the transition state of the gas-phase protolysis Ru(acac)2(CO)2 + HCl → Ru(acac)Cl(CO)2 + Hacac (singlet path; Hacac: acetylacetone (enol), acac: acetylacetonate) was studied in ωB97X-V, where its imaginary frequency ν‡ (absolute value) equals 158 cm^-1 and its net Hirshfeld charge on the first reactant moiety equals 0.32 e. Within ωB97X-D3(BJ), the first-order saddle point on the gas-phase protolysis pathway from Nb(CH3O)5 + N2H4 to Nb(NH2NH)(CH3O)4 + CH3OH (singlet pathway) is found to have an imaginary frequency ν‡ (absolute value) of 733 cm^-1 and a net Hirshfeld charge on the first reactant moiety of 0.03 e.